DFT results

According to DFT-r2SCAN, CaAg₃Ga₂ (space group Cmmm, orthorhombic) (-1% biaxial strain in the (001) plane) (remark: without LO-TO splitting) has a highest Γ-point phonon frequency of 234 cm^-1.
According to DFT-PBEsol, PdAgO₂ (space group Pmmm, orthorhombic) (+2% biaxial strain in the (001) plane, other dimensions held) (remark: without LO-TO splitting) has a highest Γ-point phonon frequency of 525 cm^-1.